Calculated properties

Q: What does GGA-PBEsol give for a thin (100)-oriented layer of CuLi5O4 (slab thickness of about 10 Å, surface indexed in the ordered cell)?
A: The cell length a is 4.855 angstrom, the b is 5.502 angstrom, the average nearest-neighbor distance ⟨d_NN⟩ is 1.877 angstrom and the thickness between the outermost atoms is 8.508 angstrom.